YSc$_{2}$Pd$_{4}$Zn (R-3m), lithium atom occupying a zinc lattice site (LiZn), on 1 of 4 sublattice sites; GGA-PBEsol; ΔE$_{sub}$ 0.23 eV
HfCo$_{2}$NiSi$_{5}$ (P3m1), germanium atom occupying a silicon lattice site (GeSi) (site 5 of 5), on 1 of 20 sublattice sites; rev-vdW-DF2 (remark: doubtful: it includes the strain energy of another functional's geometry); ΔE$_{sub}$ 0.55 eV